Calculated properties

Zr-substituted anatase TiO₂ (1 Zr on Ti sites per 8 formula units), (101) film at -2% biaxial strain, space group Cm, the ideal anatase cell's axes by PBEsol on r²SCAN+rVV10 geometries (remark: this method missed its lab check) → high-frequency dielectric constant along a 6.30, clamped-ion permittivity along the b axis 6.68, c-axis electronic dielectric constant 5.87
LaLuO₃ with the perovskite structure, Pnma structure fully optimized at 0 GPa, pseudocubic axes chosen so that a ≤ b ≤ c by PBEsol on r²SCAN+rVV10 geometries (remark: this method missed its lab check) → high-frequency dielectric constant along a 4.52, clamped-ion permittivity along the b axis 4.71, c-axis electronic dielectric constant 4.71
perovskite SrHfO3 with 1 Sc for Hf and 1 interstitial H in 8 formula units, lowest arrangement found, stress-free, space group P1, pseudocubic axes a ≤ b ≤ c by DFT (PBEsol) (remark: the same calculation in PBEsol on the r2SCAN+rVV10 structure missed its lab check) → high-frequency dielectric constant along a 4.43, clamped-ion permittivity along the b axis 4.42, c-axis electronic dielectric constant 4.35
LaScO₃ with the perovskite structure, (001)-oriented film under -2% biaxial strain, space group P21/m, pseudocubic setting with a ≤ b by PBEsol on r²SCAN+rVV10 geometries (remark: this method missed its lab check) → high-frequency dielectric constant along a 5.15, clamped-ion permittivity along the b axis 5.01, c-axis electronic dielectric constant 5.15
rock-salt CaO, stress-free, space group Fm-3m, pseudocubic axes a ≤ b ≤ c by PBEsol on r²SCAN+rVV10 geometries (remark: this method missed its lab check) → high-frequency dielectric constant along a 3.85, clamped-ion permittivity along the b axis 3.85, c-axis electronic dielectric constant 3.85
Ruddlesden-Popper Sr₄Ti₃O₁₀ supercell (2 f.u.) in which Ca replaces 4 of the Sr atoms, lowest arrangement found, stress-free, space group Aea2, the ideal Ruddlesden-Popper cell's axes a ≤ b by DFT (PBEsol) (remark: the same calculation in PBEsol on the r2SCAN+rVV10 structure missed its lab check; the Ruddlesden-Popper cell can't hold tilts that may lower it) → high-frequency dielectric constant along a 5.63, clamped-ion permittivity along the b axis 5.63, c-axis electronic dielectric constant 5.49
rutile-type TiO₂ with 1 substitutional In on the Ti sublattice and 1 interstitial H per 8-formula-unit cell, stress-free P1 cell, most stable atomic arrangement found, axes from the ideal rutile unit cell (a ≤ b) by DFT (LDA) (remark: the same calculation in PBEsol on the r2SCAN+rVV10 structure missed its lab check) → high-frequency dielectric constant along a 6.63, clamped-ion permittivity along the b axis 6.66, c-axis electronic dielectric constant 7.47
TiO₂ in the anatase structure with 1 Ti vacancy accompanying 4 Ti-site Ta per 12 formula units, space group P1, fully optimized lattice, most stable atomic arrangement found, axes referred to ideal anatase with a ≤ b by DFT (LDA) (remark: the same calculation in PBEsol on the r2SCAN+rVV10 structure missed its lab check) → high-frequency dielectric constant along a 6.09, clamped-ion permittivity along the b axis 6.03, c-axis electronic dielectric constant 5.57
perovskite (SrHfO₃)_8 cell with Y occupying 1 and Ta occupying 1 of the Hf positions, most stable configuration found, fully relaxed, P1̄ symmetry, pseudocubic a ≤ b ≤ c by DFT (LDA) (remark: the same calculation in PBEsol on the r2SCAN+rVV10 structure missed its lab check) → high-frequency dielectric constant along a 4.46, clamped-ion permittivity along the b axis 4.49, c-axis electronic dielectric constant 4.50
Y-substituted rutile TiO₂ (24-f.u. supercell, 2 Y_Ti, 1 oxygen vacancy), stress-free P1 cell, most stable atomic arrangement found, axes from the ideal rutile unit cell (a ≤ b) by DFT (LDA) (remark: the same calculation in PBEsol on the r2SCAN+rVV10 structure missed its lab check; the rutile cell can't hold a distortion that may lower it) → high-frequency dielectric constant along a 6.55, clamped-ion permittivity along the b axis 6.57, c-axis electronic dielectric constant 7.69
perovskite SrTiO3 with 1 Hf for Ti in 4 formula units, (111) film at +2% biaxial strain, space group P1, pseudocubic axes a ≤ b ≤ c by DFT (LDA) (remark: the same calculation in PBEsol on the r2SCAN+rVV10 structure missed its lab check; for one orientation of the dopants) → high-frequency dielectric constant along a 5.57, clamped-ion permittivity along the b axis 5.60, c-axis electronic dielectric constant 5.48
perovskite SrHfO₃ with 1 substitutional Hf_Sr and 1 V_Sr in 8 formula units, lowest arrangement found, stress-free, space group Pmm2, pseudocubic axes a ≤ b ≤ c by PBEsol on r²SCAN+rVV10 geometries (remark: this method missed its lab check) → high-frequency dielectric constant along a 4.47, clamped-ion permittivity along the b axis 4.38, c-axis electronic dielectric constant 4.41
rs-MgO (16-f.u. supercell, 1 Mg replaced with Be), stress-free R3m crystal, a ≤ b ≤ c along the pseudocubic cell edges by DFT (PBEsol) (remark: the same calculation in PBEsol on the r2SCAN+rVV10 structure missed its lab check) → high-frequency dielectric constant along a 3.20, clamped-ion permittivity along the b axis 3.20, c-axis electronic dielectric constant 3.20
anatase polymorph of TiO₂ with 1 O-site vacancy and substitution of 2 Ti by La per 8 formula units, space group P1, fully optimized lattice, most stable atomic arrangement found, axes referred to ideal anatase with a ≤ b by PBEsol on r²SCAN+rVV10 geometries (remark: this method missed its lab check; the anatase cell is probably only metastable; the anatase cell is partly reconstructed) → high-frequency dielectric constant along a 5.20, clamped-ion permittivity along the b axis 4.79, c-axis electronic dielectric constant 4.89
SrSnO₃ with the perovskite structure, P21/c phase, (111) film, biaxial strain of -2%, a ≤ b ≤ c in pseudocubic notation by DFT (LDA) (remark: the same calculation in PBEsol on the r2SCAN+rVV10 structure missed its lab check) → high-frequency dielectric constant along a 4.29, clamped-ion permittivity along the b axis 4.31, c-axis electronic dielectric constant 4.31
Ba/F co-substituted anatase TiO₂ with 1 Ba on the Ti sublattice and 2 F on the O sublattice per 8 f.u., space group P4̄2m, lowest-energy configuration sampled, fully relaxed at zero pressure, a ≤ b in the parent anatase frame by PBEsol on r²SCAN+rVV10 geometries (remark: this method missed its lab check) → high-frequency dielectric constant along a 5.58, clamped-ion permittivity along the b axis 5.58, c-axis electronic dielectric constant 5.39
anatase TiO2 with 7 Sn for Ti in 8 formula units, one quasi-random cell, stress-free, space group P-42m, the ideal anatase cell's axes a ≤ b by PBEsol on r²SCAN+rVV10 geometries (remark: this method missed its lab check) → high-frequency dielectric constant along a 4.35, clamped-ion permittivity along the b axis 4.35, c-axis electronic dielectric constant 4.41
Al-substituted rutile TiO₂ (8-f.u. supercell, 2 Al_Ti, 1 oxygen vacancy), most stable configuration found, (110)-oriented film coherently strained on SnO₂, P1 symmetry, ideal rutile axes with a ≤ b by PBEsol on r²SCAN+rVV10 geometries (remark: this method missed its lab check) → high-frequency dielectric constant along a 5.18, clamped-ion permittivity along the b axis 5.45, c-axis electronic dielectric constant 5.87
rutile TiO2 with 1 Ge for Ti in 8 formula units, (101) film clamped to the lattice of IrO2, space group P-1, the ideal rutile cell's axes by DFT (LDA) (remark: the same calculation in PBEsol on the r2SCAN+rVV10 structure missed its lab check) → high-frequency dielectric constant along a 7.09, clamped-ion permittivity along the b axis 6.87, c-axis electronic dielectric constant 8.23
Er-substituted rutile TiO₂ (8-f.u. supercell, 2 Er_Ti, 1 oxygen vacancy), lowest-energy ordering found, stress-free Imm2 structure, ideal rutile setting with a ≤ b by DFT (LDA) (remark: the same calculation in PBEsol on the r2SCAN+rVV10 structure missed its lab check) → high-frequency dielectric constant along a 5.48, clamped-ion permittivity along the b axis 5.48, c-axis electronic dielectric constant 6.05
perovskite-type SrTiO₃ in which barium replaces 7 of the strontium atoms in 8 formula units, single SQS realization in space group R3m, no external stress, a ≤ b ≤ c in the pseudocubic frame by DFT (LDA) (remark: the same calculation in PBEsol on the r2SCAN+rVV10 structure missed its lab check) → high-frequency dielectric constant along a 6.31, clamped-ion permittivity along the b axis 6.31, c-axis electronic dielectric constant 6.31
Hf-doped rutile TiO₂ (1 Hf replacing Ti in 8 formula units), stress-free, space group C2/m, the ideal rutile cell's axes a ≤ b by DFT (LDA) (remark: the same calculation in PBEsol on the r2SCAN+rVV10 structure missed its lab check) → high-frequency dielectric constant along a 6.90, clamped-ion permittivity along the b axis 6.90, c-axis electronic dielectric constant 8.19
(110)-oriented rock-salt MgO/BeO superlattice, repeat unit of 4 then 2 cation layers, unstressed, symmetry P21, pseudocubic cell with b ≥ a by DFT (PBEsol) (remark: the same calculation in PBEsol on the r2SCAN+rVV10 structure missed its lab check) → high-frequency dielectric constant along a 3.15, clamped-ion permittivity along the b axis 3.11, c-axis electronic dielectric constant 3.14
rutile modification of TiO₂, (110) film clamped to the lattice of IrO2, space group Cmm2, the ideal rutile cell's axes a ≤ b by DFT (PBEsol) (remark: the same calculation in PBEsol on the r2SCAN+rVV10 structure missed its lab check) → high-frequency dielectric constant along a 7.24, clamped-ion permittivity along the b axis 7.24, c-axis electronic dielectric constant 7.19
rutile modification of TiO₂, (001) film, in-plane lattice parameters shifted 50% of the way to those of MoO₂, space group I4̄, axes a ≤ b as in the ideal rutile cell by DFT (LDA) (remark: the same calculation in PBEsol on the r2SCAN+rVV10 structure missed its lab check) → high-frequency dielectric constant along a 6.78, clamped-ion permittivity along the b axis 6.78, c-axis electronic dielectric constant 8.69
Ge-doped rutile TiO₂ (2 Ge replacing Ti in 8 formula units), one SQS supercell relaxed to zero stress, Cm symmetry, parent rutile axes, a ≤ b by PBEsol on r²SCAN+rVV10 geometries (remark: this method missed its lab check) → high-frequency dielectric constant along a 6.61, clamped-ion permittivity along the b axis 6.61, c-axis electronic dielectric constant 7.71
anatase polymorph of TiO₂ with 1 Nd and 1 Ta incorporated substitutionally at Ti sites for every 8 formula units, space group P1, fully optimized lattice, most stable atomic arrangement found, axes referred to ideal anatase with a ≤ b by PBEsol on r²SCAN+rVV10 geometries (remark: this method missed its lab check) → high-frequency dielectric constant along a 6.10, clamped-ion permittivity along the b axis 5.98, c-axis electronic dielectric constant 5.48
Ruddlesden-Popper Sr₃Ti₂O₇ with 2 Sr replaced by La and 2 Ti replaced by Al per 2 formula units, lowest arrangement found, stress-free, space group Cmcm, the ideal Ruddlesden-Popper cell's axes a ≤ b by DFT (LDA) (remark: the same calculation in PBEsol on the r2SCAN+rVV10 structure missed its lab check) → high-frequency dielectric constant along a 4.86, clamped-ion permittivity along the b axis 4.86, c-axis electronic dielectric constant 4.69
rutile-type TiO₂ with 1 substitutional Ga on the Ti sublattice and 1 interstitial H per 8-formula-unit cell, stress-free P1 cell, most stable atomic arrangement found, axes from the ideal rutile unit cell (a ≤ b) by PBEsol on r²SCAN+rVV10 geometries (remark: this method missed its lab check) → high-frequency dielectric constant along a 6.55, clamped-ion permittivity along the b axis 6.61, c-axis electronic dielectric constant 7.64
perovskite SrTiO3 with 1 Zn for Sr in 4 formula units, stress-free, space group Pm, pseudocubic axes a ≤ b ≤ c by DFT (PBEsol) (remark: the same calculation in PBEsol on the r2SCAN+rVV10 structure missed its lab check) → high-frequency dielectric constant along a 6.16, clamped-ion permittivity along the b axis 5.92, c-axis electronic dielectric constant 5.32
perovskite-type BaTiO₃ in which hafnium replaces 5 of the titanium atoms in 8 formula units, one quasi-random cell, stress-free, space group Amm2, pseudocubic axes a ≤ b ≤ c by DFT (PBEsol) (remark: the same calculation in PBEsol on the r2SCAN+rVV10 structure missed its lab check; its symmetry isn't settled) → high-frequency dielectric constant along a 5.20, clamped-ion permittivity along the b axis 5.05, c-axis electronic dielectric constant 5.05
Y-substituted rutile TiO₂ (8-f.u. supercell, 2 Y_Ti, 1 oxygen vacancy), pseudomorphic (110) film on IrO₂, lowest-energy arrangement identified, monoclinic Cm, parent rutile axes, a ≤ b by PBEsol on r²SCAN+rVV10 geometries (remark: this method missed its lab check; the rutile cell is partly reconstructed; for one orientation of the dopants) → high-frequency dielectric constant along a 5.32, clamped-ion permittivity along the b axis 5.62, c-axis electronic dielectric constant 6.03